- bare Ru(0001), surface Ru atom (bonded to 9 Ru, and to Hf of the adsorbate; level with the adsorbate-free surface's top heavy atom) beside intact adsorbed HfI4, coverage 0.99 per nm²: r2SCAN+rVV10 (remark: partly dissociated, with a bond stretched by over 18%) shortest bond length Ru-Ru 2.56 Å, longest bond length Ru-Ru 2.81 Å, bond length Ru-Hf (to the adsorbate) 2.43 Å